Calculated properties

Calculations on triclinic C7H8BrCuNO (P-1) with r2SCAN+rVV10 yield a K_0 of 14 GPa. With r2SCAN, we obtain for CsSbTeO6 (P312) a heat of formation of -1.5 eV/atom. With r2SCAN, we obtain for orthorhombic DyCo2In (Pmma) a plasma frequency of 2.66 eV, a v_F,rms of 3.01 ×10⁵ m/s, a resistivity–mean free path product (ρλ) of 22.5 ×10⁻¹⁶ Ω m², a minimum unscreened plasma frequency of 1.36 eV, a maximum plasma frequency of 3.50 eV and a resistivity scaling figure of merit ρλ for the best axis of 14.6 ×10⁻¹⁶ Ω m². With r2SCAN, we obtain for Pr21Fe8C12Bi7 (Fm-3m) a wavelength of the dip in reflectivity of 570 nm and a reflectance at the dip minimum of 38 %. With r2SCAN, we obtain for monoclinic RbAcHgO3 (P2_1/m) a heat of formation of -2.1 eV/atom. With r2SCAN+U, we obtain for orthorhombic CuNiMnO4 (Imma) a calculated band gap E_g of 0.0 eV. With r2SCAN, we obtain for tetragonal La2Pd4SnSb3 (P-4m2) a density of electronic states at ε_F of 0.45 per eV per atom. With r2SCAN+rVV10, we obtain for monoclinic Pb3SbCl3 (P2_1/m) a heat of formation of -0.9 eV/atom. With r2SCAN, we obtain for tetragonal Sr2Pd4ZnSb3 (P-4m2) a ρλ figure of merit along the worst transport axis of 32.5 ×10⁻¹⁶ Ω m². Calculations on orthorhombic LaPt2Ga5 (Immm) with r2SCAN yield a plasma frequency of 5.03 eV, a v_F,rms of 8.06 ×10⁵ m/s, a resistivity–mean free path product (ρλ) of 16.6 ×10⁻¹⁶ Ω m², a minimum unscreened plasma frequency of 4.12 eV, a maximum plasma frequency of 5.64 eV and a resistivity scaling figure of merit ρλ for the best axis of 14.2 ×10⁻¹⁶ Ω m². With r2SCAN, we obtain for cubic La3Ni4Al4 (I-43m) a lanthanum 5d density of states at the Fermi energy per eV per lanthanum atom of 0.69, a lanthanum 4f density of states at the Fermi energy per eV per lanthanum atom of 0.059, a nickel 3d density of states at the Fermi energy per eV per nickel atom of 0.46 and an aluminum 3p density of states at the Fermi energy per eV per aluminum atom of 0.34. Calculations on Ba3Pt3In (C2/m) with r2SCAN yield a Pt–Pt nearest-neighbor distance of 2.75 Å, a nearest-neighbour Pt–In distance of 2.77 Å and a nearest-neighbour Ba–Pt distance of 3.21 Å. With r2SCAN shifted to the HSE06 gap, we obtain for orthorhombic Cs2KF3 (Immm) an E_onset (direct absorption, α = 1/μm) of 7.72 eV, a calculated E_onset − E_g of 0.32 eV, an E_onset (direct absorption, α = 10/μm) of 8.44 eV, an absorption coefficient at 589 nm from direct transitions of 0.00 per μm and an ideal solar cell efficiency for a 0.5 μm thick absorber with direct absorption only of 0.0 %. Calculations on monoclinic RbMgInBr4 (P2_1/m) with r2SCAN+rVV10 yield a mean atoms-in-molecules (AIM) basin volume for Rb of 29.8 Å³, a mean atoms-in-molecules (AIM) basin volume for Mg of 6.2 Å³, a mean atoms-in-molecules (AIM) basin volume for In of 31.7 Å³ and a mean atoms-in-molecules (AIM) basin volume for Br of 42.6 Å³. With r2SCAN, we obtain for orthorhombic SrFeHf2N4 (Cmcm) a density of electronic states at ε_F of 0.23 per eV per atom. Calculations on monoclinic ZnGa2Al4 (P2_1/m) with r2SCAN yield a mean atoms-in-molecules (AIM) basin volume for Zn of 17.9 Å³, a mean atoms-in-molecules (AIM) basin volume for Ga of 20.0 Å³ and a mean atoms-in-molecules (AIM) basin volume for Al of 14.9 Å³. Calculations on orthorhombic La2Pd6GaSi (Pmmn) with r2SCAN yield a real dielectric function ε_1(633 nm) of -4.5 and an imaginary part of the dielectric function at 633 nm of 18. With r2SCAN, we obtain for orthorhombic LiAgMgCl4 (Imma) an electron effective mass along the c axis of 0.40 mₑ, a conduction-band effective mass along a of 0.41 mₑ and a b-axis electron effective mass of 0.42 mₑ. Calculations on triclinic Cu2Mo3Se4 (P-1) with r2SCAN yield a single-crystal elastic constant C11 of 88.7 GPa, a single-crystal elastic constant C12 of 21.6 GPa, a single-crystal elastic constant C13 of 34.6 GPa, a single-crystal elastic constant C22 of 91.4 GPa, a single-crystal elastic constant C23 of 38.2 GPa and a single-crystal elastic constant C33 of 161 GPa. Calculations on tetragonal Fe3Pd12Ag (P4/mmm) with r2SCAN yield a nearest-neighbour Fe–Pd distance of 2.67 Å, a Pd–Pd nearest-neighbor distance of 2.71 Å and a nearest-neighbour Pd–Ag distance of 2.75 Å. With r2SCAN+rVV10, we obtain for rhombohedral PbSb2Te4 (R-3m) a single-crystal elastic constant C11 of 76.0 GPa, a single-crystal elastic constant C12 of 18.2 GPa, a single-crystal elastic constant C13 of 21.1 GPa, a single-crystal elastic constant C33 of 37.6 GPa, a single-crystal elastic constant C44 of 26.5 GPa and a single-crystal elastic constant C14 of 13.4 GPa. With r2SCAN, we obtain for Rb4GeO4 (P21/c) an electron effective mass along a direction 6° from [100] of 0.43 mₑ and an electron mass transverse to that direction of 0.40 mₑ. With r2SCAN, we obtain for Rb2NaMgF6 (Fm-3m) a real dielectric function ε_1(633 nm) of 1.2 and an imaginary part of the dielectric function at 633 nm of 0.05. With r2SCAN+rVV10, we obtain for rhombohedral InCrTe2 (R3m) a nearest-neighbour Cr–Te distance of 2.76 Å and a nearest-neighbour In–Te distance of 3.26 Å.